DFT results

Sc7Ti4N12 (P-1) (species: N2, start: crystal) was studied in DFT-r2SCAN (remark: the crystal is unstable), where its decomposition energy per N2 released equals -2.26 eV per molecule.